Simulation summary

compound	space group	functional	shear modulus [GPa]	Young's modulus [GPa]
Zr3Pt3Sb4	I-43d, cubic	r2SCAN	53	141
ScTi2W2MoC6	P63/mmc	r2SCAN	192	476
Os5PtB4	P-6m2, hexagonal	r2SCAN	183	468
BiSnSe3	R3m	r2SCAN+rVV10	13	34
ScZrInN	P63mc, hexagonal	r2SCAN	87	211
monoclinic cobalt metagermanate	-	r2SCAN+U	59	156
LiGa2AsS2	I-4m2	r2SCAN	30	77
MnGe3O8	Immm	r2SCAN	146	367